At the r2SCAN level, trigonal BaMgZnSb2 in No. 156 shows a total magnetic moment per atom of 0.00 μB per atom.

According to r2SCAN, zinc-blende gallium phosphide in No. 216 (temperature: 300, grain: 20) has a maximum directional lattice thermal conductivity at room temperature from the Boltzmann transport equation with r2SCAN of 102.25 W/(m·K), an isotopically pure average lattice thermal conductivity at room temperature (r2SCAN, BTE) of 113.20 W/(m·K), a four-phonon scattering fraction for heat-carrying modes at room temperature from the Boltzmann transport equation with r2SCAN of 14.7 %, a phonon mean free path at 50% cumulative lattice thermal conductivity at room temperature (BTE, r2SCAN) of 733.9 nm, a lattice contribution to the thermal conductivity along a at room temperature (Boltzmann transport, r2SCAN functional) of 102.25 W/(m·K) and a b-axis lattice thermal conductivity at room temperature from the Boltzmann transport equation with r2SCAN of 102.25 W/(m·K). In experiments on it, the thermal conductivity is 0.8 W/(cm K), or 80 W/(m K).

At the r2SCAN level, orthorhombic SrCoN in No. 63 shows a bulk modulus K of 66 GPa.

According to ensemble Monte Carlo (on r2SCAN's valleys corrected by HSE06), O-form phosphorus pentoxide (bands: hse06, direction: fastest, kelvin: 600, field: 100, length: 50) has a 600 K electron v_avg from x = 0 to 50 nm under an applied field of 100 kV/cm of 0.23 10⁷ cm/s and an electron mobility parallel to the electric field at 600 K (Monte Carlo) of 24 cm²/(V s).